Calculated properties

Task: estimate the r2SCAN+rVV10 result for a surface Zr atom (bonded to 6 O, and to N of the adsorbate; 1.5 Å below the adsorbate-free surface's top heavy atom; one of 2 alike) beside intact adsorbed ZrCp(NMe2)3 on hydroxylated (-111) face of monoclinic-phase ZrO2 bearing 4.5 bridging OH groups per square nanometer (at a coverage of 0.75/nm²) (remark: partly dissociated, with a bond stretched by over 18%; a bond of the surface opens).
Answer: smallest bonded Zr–O distance 2.08 Å, largest bond length d(Zr–O) 2.29 Å and Zr–N bond length to the adsorbate 2.55 Å

Task: estimate the RPBE//r2SCAN+rVV10 result for the reaction Zr* + 4 F* + CH3OH(g) → Zr vacancy + ZrF3(OCH3)(g) + HF(g) at a top Zr atom (originally bonded to 6 F) on amorphous ZrF4 (1.39 nm² cell) (remark: r2SCAN+rVV10 missed its lab check on which materials etch; one site of one small amorphous model).
Answer: energy change of the overall reaction per etched atom 1.75 eV

Q: What does HSE06 hybrid DFT give for the (Ti_{Hf}–C_{O}) defect complex in hafnium oxide [#29] (S = 1/2 center of charge -1 and roughly C1 symmetry, on the O site coordinated by 3 Hf at 2.10 Å on average) (remark: this charge is never the stable one; the electron may be partly the host's own)?
A: The net unpaired spin on all carbon atoms combined is 0.68 electrons, the net unpaired spin on all hafnium atoms combined is 0.03 electrons, the net unpaired spin on all oxygen atoms combined is 0.20 electrons and the net unpaired spin on all titanium atoms combined is 0.10 electrons.

Task: estimate the transition-state theory on r2SCAN+rVV10 result for the reaction Ti-O + H2S → Ti-SH + H-O of one molecule with one Ti-O bond in non-crystalline TiO2 (one bond chosen as representative, 1.96 Å long, coordination 6 O at the attacked Ti and 3 Ti at the leaving O, angles to the bond at that O 99° and 102°) (remark: not checked against measurements; a learned potential made the glass; other bonds change too; the search is unsure in glasses with a metal; the attacked bond doesn't fully break; no tunnelling or back reaction).
Answer: log10 of the rate constant in s⁻¹ from the pre-reaction complex at 400 °C 7.8, common logarithm of the rate per bond in s⁻¹ at sorption equilibrium with 1 bar of gas at 400 °C -21.1, log10 of the rate constant in s⁻¹ from the pre-reaction complex at 900 °C 10.1 and common logarithm of the rate per bond in s⁻¹ at sorption equilibrium with 1 bar of gas at 900 °C -10.2

Q: What does ωB97X-D3(BJ) give for gaseous Pt(cod)Cl2 (cod: 1,5-cyclooctadiene)?
A: The μ_tot is 8.92 D.

Task: estimate the r2SCAN meta-GGA result for Si substituting for Mo at the coincidence interface of tetragonal MoSi2(110) with O-terminated α-quartz SiO2(0001) (one antisite atom per 1.59 nm², matched at 9:7 surface cells, rotated by 19°, SiO2 strained by 4.4% and 4%) (remark: this method missed its lab check; an idealized interface, with no sites tried inside the SiO2; the partner has distorted; the conductor would break within itself first; the fracture surfaces are metastable; the bare oxygen-rich face may have a lower form).
Answer: Rice–Wang ΔW_sep per antisite atom, antisite on the MoSi2 fracture surface (negative = embrittling) -0.84 eV and change in W_sep per unit area, antisite on the MoSi2 side after fracture -0.08 J m-2

Task: estimate the harmonic transition-state theory on rev-vdW-DF2 result for Cp(ads) → cyclo[CCHCHCHCH](ads) + H(ads) on the Cu(111) surface (remark: this method missed its lab check on barriers).
Answer: log10 of the forward rate coefficient in s⁻¹ at 200 °C -5.2, log10 of the forward rate coefficient in s⁻¹ at 300 °C -2.1, log10 of the forward rate coefficient in s⁻¹ at 400 °C 0.2 and log10 of the reverse reaction rate per site in s⁻¹ at unit coverages and 300 °C 7.4

Q: What does r2SCAN on HSE06 geometries give for the Au_{Mg} defect in magnesium oxide (charge 0, spin 1/2, about D4h symmetry, nucleus: O with 5 Mg at 2.04 to 2.15 Å and 1 Au at 2.19 Å, 2.19 Å from the atom with the most spin, mean of 4 alike) (remark: in a test radical the isotropic part was over 25% off the all-electron value)?
A: The isotropic ¹⁷O hyperfine constant A_iso is -63.4 MHz and the axial component of the ¹⁷O hyperfine tensor, (A∥ − A_iso)/2 is -20.4 MHz.

Q: What does HSE06 hybrid DFT give for the Vac_{Zn} defect in zinc selenide (charge-state-specific ground-state geometry) (remark: not checked against measurements)?
A: The E_f(strained) − E_f(unstrained) for q = -2 at E_F = E_VBM, hydrostatic ΔV/V_0 = -1.5% is -77 meV, the E_f(strained) − E_f(unstrained) for q = -2 at E_F = E_VBM, hydrostatic ΔV/V_0 = +1.5% is 59 meV, the change in defect formation energy at -2% biaxial strain in the (001) plane, most favorable orientation, charge state -2, Fermi level at the VBM is -218 meV, the change in defect formation energy at +2% biaxial strain in the (001) plane, most favorable orientation, charge state -2, Fermi level at the VBM is -141 meV, the formation enthalpy change of the defect in charge state -2 with uniaxial loading along [110] to -1% strain, preferred orientation, Fermi energy at the valence-band edge is -112 meV and the formation enthalpy change of the defect in charge state -2 with uniaxial loading along [110] to +1% strain, preferred orientation, Fermi energy at the valence-band edge is -34 meV.

Task: estimate the r2SCAN molecular dynamics result for a recoil event initiated on the oxygen sublattice of IGZO (layered, Ga/Zn-ordered structure, axes b < a < c, bonded to 3 In and 1 Zn, 182-atom cell at 0 K, kicked along [0.54 -0.85 1], 38° from pointing at a bonded neighbour, on a line that passes 0.7 Å from the O atom 4.7 Å ahead) (remark: may be off, as a trajectory didn't conserve energy well).
Answer: maximum excursion d_max of the primary knock-on atom (PKA) following a recoil of 18.8 eV 3.91 Å

Q: What does r2SCAN meta-GGA give for the Be_{Si} defect in titanium disilicide [#70]?
A: The q_Bader(Be) is 0.94 e, the Be magnetic moment is 0 Bohr magnetons, the Ω_rel is -0.9 Å³, the closest Be-Si contact is 2.44 Å and the closest Be-Ti contact is 2.56 Å.

Q: What does r2SCAN meta-GGA give for Pd at the Mo(110)/TiN(111) coincidence interface with Ti-terminated TiN (areal solute density 1/0.98 nm⁻², commensurate 14:13 surface cells, θ = 0.8°, ε(TiN) = 0.2%, -2.7%) (remark: not checked against measurements; an idealized interface, with no sites tried inside the TiN)?
A: The ΔE_seg for the most stable segregation site, bulk Mo substitutional reference (negative = attractive) is -0.76 eV.

Task: estimate the HSE06 hybrid DFT result for H_i near the Al2O3/InP(001) interface with In termination (0.7 Å into the amorphous Al2O3 from interface 2, the lower cation-terminated (001) face of InP against Al2O3, bonded to 1 O at charge +1, bonded to 1 In at charge -1) (remark: one site in one model; one charge is only metastable; includes a wider rearrangement of the stack; its depth differs with its charge; this method missed its lab check).
Answer: defect transition level (+1/-1) above E_V of InP 1.81 eV, (+1/-1) charge transition level below the CBM of InP -0.49 eV, defect level (+1/-1) above E_V of a-Al2O3 3.15 eV and separation between the amorphous Al2O3 conduction-band edge and the +1/-1 trap level, E_C − E_t 2.29 eV

Task: estimate the r2SCAN meta-GGA result for ruthenium monosilicide [#221] (tensile axis ∥ [211], all other σ_ij = 0).
Answer: Ru-Si bond length (most elongated bond of this type) under a tensile strain of 0% 2.523 Å, Ru-Si bond length (most elongated bond of this type) under a tensile strain of 1% 2.548 Å, Ru-Si bond length (most elongated bond of this type) under a tensile strain of 2.5% 2.585 Å and Ru-Si bond length (most elongated bond of this type) under a tensile strain of 5% 2.648 Å

Q: What does HSE06 hybrid DFT give for the (H_{i}–Ti_{Si}) defect complex in 4H-silicon carbide (4H polytype, charge 0, spin 1/2, on the quasi-cubic site of Si, about Cs symmetry, nucleus: C with 3 Si at 1.83 to 1.85 Å and 1 Ti at 1.98 Å, 1.98 Å from the atom with the most spin, mean of 2 alike) (remark: this charge is never the stable one)?
A: The principal ¹³C hyperfine coupling constant of smallest magnitude is -7.50 MHz, the middle principal component of the carbon-13 HFC tensor (ordered by magnitude) is -8.42 MHz, the largest-magnitude principal component of the carbon-13 HFC tensor is -10.1 MHz and the core polarisation term of the ¹³C isotropic HFCC is 1.77 MHz.

Task: estimate the LDA on r2SCAN+rVV10 geometries result for the Mo(110)/wz-Al0.67Sc0.33N(0001)/Mo(110) heterostructure under short-circuit conditions (8 cation planes thick, ordered alloy with zigzag chains of the rarer cation, bcc Mo strained to fit the film, single domain, with 1/3 F added for each outermost cation at its top interface, polarized away from the top interface) (remark: not checked against measurements; an interface reacted; includes any change in the interface's reconstruction).
Answer: energy change from the stoichiometric interface (relative to F2 at 0 K, uncorrected) -3.83 eV per F added

Task: estimate the HSE06 on r2SCAN geometries result for an O atom (bonded to 2 Ga and 2 Zn; 2.75 Å from the defect) at an O vacancy holding one H (charge -1; as H on metal; the missing O was bonded to 1 In, 2 Ga and 1 Zn; nearest metals Zn at 2.1 Å, In at 2.2 Å, Ga at 2.2 Å, Ga at 2.8 Å and Zn at 3.1 Å) in amorphous 1:4:1 indium-gallium-zinc oxide (remark: such values missed their lab check; a learned potential made the glass; it may ionize in a larger cell; metals trap two of the electrons, and in HSE06 such forms are almost never as stable as charge +1).
Answer: nuclear quadrupole coupling constant C_Q of ¹⁷O 4.01 MHz

Task: estimate the optB88-vdW//rev-vdW-DF2 result for the reaction SiH2Cl2* → SiH2Cl* + Cl* on Si-terminated Mo3Si(110) precovered with 7.4 Br per nm² (1.35 nm² cell) (remark: the same calculation in rev-vdW-DF2 missed its lab check on clean surfaces' barriers; it binds differently on the clean surface).
Answer: coverage-induced shift of the transition-state energy from its clean-surface value, both relative to the gas phase 3.25 eV

Task: estimate the HISS result for an O vacancy with added F near the interface of orthorhombic HfO2(100) on amorphous SiO2 (0.7 Å from interface 1, on the orthorhombic HfO2 side) (remark: one site in one model; shallow levels aren't counted).
Answer: stable charge q for E_F at the VBM of orthorhombic HfO2 1 e and stable charge state (E_F at CBM of orthorhombic HfO2) -1 e

Q: What does DFT (PBEsol) give for the band of the Si-O stretch of OH bonded to Si (the lower in wavenumber of 2 such; one mode per cell) at the reacting site after the step O-H* + O-MoOCl3* → (O)2MoOCl2* + HCl (earlier: MoOCl4 binds at O-H and loses Cl as HCl) on SiO2 (amorphous, surface OH: 4.1 nm⁻²) (in-plane cell area of 1.5 nm²) (remark: not checked against measurements; one small patch, and a learned potential made the glass; another conformer than in r2SCAN+rVV10; the product may have lower forms)?
A: The IR intensity per cell from the dynamic dipole normal to the surface is 6.0 km/mol.

Task: estimate the r2SCAN with semicore states result for a Ga atom (bonded to 5 O at 1.82 to 2.06 Å) in amorphous 3:2:1 indium-gallium-zinc oxide (non-defective cell, melt-quench realization 4) (remark: such values missed their lab check; a learned potential made the glass).
Answer: C_Q(⁷¹Ga) -15.2 MHz

Q: What does harmonic transition-state theory on r2SCAN+rVV10//rev-vdW-DF2 give for the reaction Ni(dmap)2* → Ni(dmap)* + dmap* on Al/Ni-terminated NiAl(110) precovered with 21.9 Ni per nm² (1.64 nm² cell, dmap: 1-dimethylamino-2-propoxide) (remark: the same calculation in rev-vdW-DF2 missed its lab check on clean surfaces' barriers; may include the slab's own magnetism; the program warned about an electronic state; DFT didn't follow the whole path; may be too fast, as any rise to the separated fragments isn't counted)?
A: The log10 of the forward rate coefficient in s⁻¹ at 200 °C is 6.3, the log10 of the forward rate coefficient in s⁻¹ at 300 °C is 7.5, the log10 of the forward rate coefficient in s⁻¹ at 400 °C is 8.3 and the log10 γ at 300 °C, γ = reaction probability per gas-surface collision is 0.0.

Q: What does LAK on r2SCAN geometries give for an O atom (bonded to 3 Ga and 1 Zn at 1.86 to 2.24 Å) in amorphous 1:2:1 indium-gallium-zinc oxide (non-defective cell, melt-quench realization 7) (remark: such values missed their lab check; a learned potential made the glass)?
A: The nuclear quadrupole coupling constant C_Q of ¹⁷O is 3.25 MHz.

Q: What does r2SCAN meta-GGA give for a Zn atom (neighbours O at 1.93, 1.96, 2.02 and 2.07 Å; nearest metal Zn at 3.00 Å; 3.52 Å from the defect) at interstitial H (charge +1; as a hydroxyl; nearest metals Zn at 2.4 Å, Ga at 2.4 Å, In at 2.4 Å, In at 2.5 Å and Zn at 2.6 Å) in amorphous 5:1:3 indium-gallium-zinc oxide (remark: such values missed their lab check; a learned potential made the glass; the sign means little, as η is near 1)?
A: The ⁶⁷Zn quadrupolar coupling constant C_Q is -25.7 MHz and the quadrupole asymmetry parameter η is 0.90.